Compound & Case & Theory & Highest occupied molecular orbital (HOMO) energy [eV] & Energy of the lowest unoccupied molecular orbital (which may be diffuse) [eV] & Continuum solvation free energy ΔG_solv [kJ/mol] & Electric dipole moment (μ) [D] \\
\hline
aqueous [Zr(H3SiO4)2(OH)2(H2O)3] & pentagonal bipyramidal, singlet, ligand bound by 2 O, protonated at O ×6; ligand, in any protonation state: silicate & ωB97M-V/SMD//B3LYP-D4 with no outer waters & -10.676 & 0.445 & -252.9 & 19.98 \\